Simulation summary

crystal  system  method  remark  result
free-standing (001) slab of polar orthorhombic (Pca21) ZrO2 with 6 cation layers  polar axis c, 1×2 cell, with 2 × (OH⁻ added on the positive face and H⁺ added on the negative face), doped with 1 Si for Zr per 53 Å² cell, dopants in the middle layers  PBEsol on r2SCAN+rVV10 geometries  not checked against measurements  solution energy (taking up α-cristobalite and giving off monoclinic ZrO2) 1.132 eV per Si
single Rh adatom at an A-type step on Rh(111) with Sn in every other edge site  -  transition-state theory on r2SCAN+rVV10 with PBEsol's prefactor  this method missed its lab check on barriers; the slab's magnetism may be an artefact; the added element's arrangement is assumed; only a scale, as the barrier is under 3 kT  rate per path of hopping on the terrace (100 °C) 9.8e+10 s⁻¹; rate per path of hopping on the terrace (250 °C) 2.3e+11 s⁻¹; rate per path of hopping on the terrace (400 °C) 3.6e+11 s⁻¹
surface reaction CH3C(C)CH2(ads) → CH2C(C)CH2(ads) + H(ads) on the Mo/N-terminated (001) plane of β-Mo2N  -  RPBE//rev-vdW-DF2  not checked against measurements  reaction energy (each species adsorbed separately) -0.38 eV
bare Ru(0001) slab  reaction BuPO3H2 → O2P(OH)Bu* + H* (by O-H scission; BuPO3H2 = butylphosphonic acid), surface cell area 1.01 nm², p = 10 Pa  transition-state theory on rev-vdW-DF2//r2SCAN+rVV10  this method missed its lab check on sticking probabilities  Arrhenius activation energy of the reaction from the adsorbed state (250 °C) 0.15 eV; log10 of the rate constant of the reaction from the adsorbed state in s⁻¹ (250 °C) 11.2; log10 of the reverse rate constant in s⁻¹ (250 °C) 1.6; log10 of the reaction probability per collision (250 °C) 0.0
t-ZrO2  Ar interstitial  DD-RSH-CAM  this charge state isn't settled  distance from the Ar atom to its nearest neighbour, O (charge -2) 2.45 Å
In2O3 with an amorphous structure  In atom (bonded to 5 O; 2.70 Å from the defect) at an O vacancy holding two H (charge +2; as one H on metal and a hydroxyl; the missing O was bonded to 4 In; nearest metals In at 2.1 Å, In at 2.5 Å, In at 2.8 Å, In at 2.9 Å and In at 3.5 Å)  r²SCAN  not checked against measurements; a learned potential made the glass; without the cell's charged background, about 0.2 eV higher per unit of positive charge; with the core hole its sign may differ  initial-state In 1s binding-energy shift (relative to its element's mean in the defect-free film) 0.58 eV; initial-state In 1s binding-energy shift (relative to the same atom without the defect) 0.55 eV
gaseous MoO2Et  name: ethyldioxomolybdenum  ωB97X-D3(BJ)  -  zero-point energy 1.918 eV
180° domain wall on (010) in ferroelectric orthorhombic Pca2_1 ZrO2 with Sr substituted for Zr at the wall  tetragonal order reversed and polar layers in registry across the DW (local Pbca structure), defect charge -2, site (0, 0, 0) of the nonpolar reference cell, 1 defect/54 Å² of DW, DW propagation by O displacement across the cation plane  PBEsol on r2SCAN+rVV10 geometries  not checked against measurements  barrier for the same area of wall without the defect 0.650 eV
aqueous acid attack by H3O⁺ on cluster-modeled SiGe (GeH2(SiH3)-SiH3) with hydrolytic Ge-Si bond rupture  3 additional explicit water molecules, 1 M etchant, direct pathway without adduct formation  PBE0-D3(BJ)/SMD//B3LYP-D4  this method missed its lab check; ωB97M-V's barriers for Ge and SiGe are far above those from measured etch rates  Gibbs energy barrier at 25 °C (largest rise from the reactants or any minimum reached first) 198.6 kJ/mol; log10 of the Eyring rate per bond in s⁻¹ (25 °C, 1 mol/L of etchant) -22.0
F on O's site in amorphous Ga-Zn oxide (Ga:Zn = 1:5)  at an O site originally bonded to Ga at 1.82 Å, Zn at 1.94 Å, Zn at 2.07 Å, Zn at 2.11 Å, Fermi level at the conduction band minimum, against ½F2 and ½O2  HISS  a learned potential made the glass; not checked against measurements; one site in one model; the ion has left its site, so it's more like an interstitial near a neutral vacancy  formation energy (charge -1) 0.33 eV
In-Ga-Zn oxide (amorphous, 1:4:1 metal atomic ratio)  O atom (bonded to 3 Ga; 2.84 Å from the defect) at an O vacancy holding one H (charge +1; as H on metal; the missing O was bonded to 3 Ga; nearest metals Ga at 1.8 Å, Ga at 2.0 Å, Ga at 2.1 Å, Ga at 2.8 Å and Ga at 3.4 Å)  LAK on r2SCAN geometries  such values missed their lab check; a learned potential made the glass  quadrupole coupling C_Q of ¹⁷O 5.45 MHz
monoclinic HfO2  F-F pair (F(O)–F(i)), charge +1, spin 1/2, on the O site with 3 Hf at a mean 2.08 Å, about C1 symmetry, nucleus: F with 1 O at 2.13 Å, 3 Hf at 2.22 to 2.47 Å and 1 F at 2.29 Å, part of the defect, 2.13 Å from the atom with the most spin  DD-PBE0 on HSE06 geometries  a lower, rearranged state exists  isotropic ¹⁹F hyperfine coupling a 309 MHz; axial ¹⁹F hyperfine coupling b (A∥ = a + 2b) 151 MHz; net spin on the atom (in its Voronoi cell) 0.077 electrons
reaction AlCpCl2* → AlCpCl* + Cl* on Al/Ni-terminated NiAl(110)  -  RPBE//rev-vdW-DF2  this method puts whole depositions too far uphill  reaction energy (each species adsorbed separately) 0.26 eV
reaction Ni(tmeda)Cl2* + H* → Ni(tmeda)Cl* + HCl* on Ni(111)  tmeda: tetramethylethylenediamine  rev-vdW-DF2  this method puts whole depositions too far uphill  reaction energy (each species adsorbed separately) 0.57 eV
Si-O bond breaking by H2F3⁻(aq) in SiO2 modeled as a SiF3-OSiH3 cluster  3 extra explicit H2O, [etchant] = 1 M, associative alternative to the lowest pathway found  ωB97M-V/SMD//B3LYP-D4  this method missed its lab check  Gibbs energy barrier at 25 °C (largest rise from the reactants or any minimum reached first) 25.0 kJ/mol
MoO2Br2 adsorbed on the Mo(110) surface  -  r2SCAN+rVV10//rev-vdW-DF2  the same calculation in rev-vdW-DF2 missed its lab check  adsorption energy (negative if bound) -6.05 eV; formation energy (against Mo(s), HBr(g), H2O(g) and H2(g)) -6.51 eV
In-Ga-Zn oxide (amorphous, 2:1:1 metal atomic ratio)  O atom (bonded to 2 In and 2 Zn; 3.11 Å from the defect) at interstitial H (charge -1; as H on metal; nearest metals Ga at 1.6 Å, Zn at 2.4 Å, In at 2.7 Å, In at 3.3 Å and In at 3.3 Å)  r²SCAN  such values missed their lab check; a learned potential made the glass; usually not the lowest form at this charge; the sign means little, as η is near 1  quadrupole coupling C_Q of ¹⁷O -1.83 MHz; field-gradient asymmetry η 0.97
wurtzite-type GaN with magnesium substituted on 8.33% and silicon on 8.33% of the cation sites  zero stress, single Ga40Mg4Si4N48 SQS, lowest-energy unconstrained switching path found, 48 f.u. reversed  r2SCAN+rVV10  not checked against measurements  switching barrier 106.5 meV per formula unit
a-SiO2 with 4.1 surface OH sites per nm²  etch step (*O)3SiCl + HF(g) → (*O)2SiClF + *OH (HF breaking the Si-O back bond), Si site, reactant r(Si-O) = 1.61, 1.63, 1.64 Å and r(Si-Cl) = 2.01 Å, rupture of the 1.64 Å bond, A_cell = 1.45 nm²  rev-vdW-DF2//r2SCAN+rVV10  not checked against measurements; one patch of a glass that a learned potential made; one site of one small amorphous model; the surface is metastable, as it has a lower form  adsorption energy before reaction (negative if bound) -0.64 eV; reaction energy (from the separated reactants to the product) -1.17 eV; reaction energy (from the separated reactants to the product, at the best site found) -1.60 eV
RuCp2 adsorbed on W(110), with half a layer of O in threefold hollows (2×1)  non-dissociative adsorption, θ = 0.88 nm⁻²  vdW-DF2  not checked against measurements  adsorption energy (negative if bound) -0.55 eV
amorphous Al2O3 film surface with an areal OH density of 7.2/nm²  reaction O-H* + Mo(PhEt)2 → O-Mo(PhEt)(PhEt·H)* (Mo(PhEt)2 = bis(ethylbenzene)molybdenum) at a full inhibitor layer of acetic acid (bound by AcOH + OH* → C2H3O2* + H2O; 5.4 per nm²), less one molecule per cell,, surface cell area 1.11 nm², p = 10 Pa  transition-state theory on HSE06-D3(BJ)//r2SCAN+rVV10  not checked against measurements; a surface atom is drawn up, over an unknown barrier; an unconfirmed saddle; one patch of a glass that a learned potential made; the product can fall back, so it assumes a further step that takes 1 s; the reference layer relaxed to a lower form; the slab has a lower form; with estimated vibrations  log10 of the net rate per site in s⁻¹, ignoring competing reactions (150 °C) -38.2; log10 of the net rate per site in s⁻¹, ignoring competing reactions (250 °C) -34.0; log10 of the net rate per site in s⁻¹, ignoring competing reactions (350 °C) -31.1
gaseous CF3COOH  name: trifluoroacetic acid  binary-encounter-Bethe (BEB) theory on Hartree-Fock orbitals with an ωB97M-V threshold  not checked against measurements  total electron-impact ionization cross section at 100 eV 8.17 Å²; total electron-impact ionization cross section at 200 eV 7.59 Å²; total electron-impact ionization cross section at 500 eV 5.05 Å²; total electron-impact ionization cross section at 1000 eV 3.22 Å²
gas-phase reaction AlH2(acac) → AlH(CH3C(O)CHC(CH2)O) + H2  acac: acetylacetonate  optB88-vdW//PBE0-D3(BJ)  the same calculation in ωB97M-V missed its lab check on main-group barriers  activation enthalpy at 298 K (one step) 177.2 kJ/mol
CH3OH on the (111) surface of iridium precovered with 11.6 fluorine atoms per nm²  cell cross-section 1.03 nm^2  rev-vdW-DF2  -  shortest bond from adsorbate O to surface Ir 2.08 Å; C-H bond length within the adsorbate 1.10 Å; C-O bond length within the adsorbate 1.45 Å; O-H bond length within the adsorbate 1.01 Å
gaseous VF4  -  ωB97M-V//PBE0-D3(BJ)  -  ground-state spin multiplicity 2
an As dangling bond (backed by one As, one Ga and one In) near the interface of Al2O3 on As-terminated In0.5Ga0.5As(001)  1.4 Å into the In0.5Ga0.5As from interface 2, the lower As-terminated (001) face of In0.5Ga0.5As against Al2O3, total charge +1, reaction: As-H + H on an anion → bare As + H2  HSE06 + transition-state theory with a kT/h prefactor  one path at one site in one model; the bonds that change differ from those named; more than one step, with one saddle converged; not checked against measurements  log10 of the zero-point-corrected forward rate per second (at 125 °C) 1.5; log10 of the zero-point-corrected forward rate per second (at 400 °C) 6.4
wurtzite-type Al0.67Sc0.33N with zinc substituted on 2.08% and silicon on 2.08% of the cation sites  0 GPa, Al30Sc16SiZnN48 quasirandom supercell, single configuration  r2SCAN+rVV10  -  density 3.450 g/cm³; effective polar phonon frequency (perpendicular to c) 611 cm-1; effective polar phonon frequency (along c) 488 cm-1
perovskite SrTiO3  (001) film clamped to the lattice of SrRuO3, space group Cc, pseudocubic axes a ≤ b  r2SCAN+rVV10  not checked against measurements; functionals disagree on how polar it is; the cell is polar, so this may be a frozen ferroelectric's response; its symmetry isn't settled; omits the quantum motion that keeps real SrTiO3 non-polar  ionic polarization from formal charges 11.0 μC/cm²
a free-standing (001) film of 6 cation layers cut from monoclinic (P21/c) HfO2  2×1 cell, bare, doped with 2 Y for Hf and 1 O vacancy per 53 Å² cell, dopants in the second cation layer  one-shot HSE06 on r2SCAN+rVV10 orbitals and geometries  not checked against measurements; includes a move of the O vacancy to the surface; the k-mesh can miss a band edge  ionisation energy (face near the dopants) 7.06 eV; ionisation energy (far face) 8.18 eV; electron affinity (face near the dopants) 2.48 eV; electron affinity (far face) 3.61 eV; calculated band gap (counting any surface states) 4.57 eV
gaseous CMe4  name: neopentane  binary-encounter-Bethe (BEB) theory on Hartree-Fock orbitals with an ωB97M-V threshold  not checked against measurements  electron energy at the peak of the ionization cross section 74 eV
clean Si0.25Ge0.75(001)-2×1  band of the Ge-H stretch of GeH3 bonded to Si (one mode per cell) at the reacting site after the step GeH4(g) → GeH3* + H* (at the two atoms of one dimer (bare Si and bare Si)), 2.5 nm² cell  GGA-PBEsol  not checked against measurements; the product may have lower forms; rough, from few k-points  infrared intensity (per cell, summed over both in-plane directions) 62 km/mol
bare Cu(111) slab  reaction CHO2* → H* + CO2 at a full inhibitor layer of HCOOH (bound by HCOOH → CHO2* + ½ H2; 6.7 per nm²), simulation cell cross-section 1.48 nm²  transition-state theory on optB88-vdW//r2SCAN+rVV10  r2SCAN+rVV10 missed its lab check on layers' densities and losses; other bonds change too  Arrhenius activation energy of desorption of the gaseous product (250 °C) 0.37 eV; log10 of the rate constant of desorption of the gaseous product in s⁻¹ (250 °C) 11.3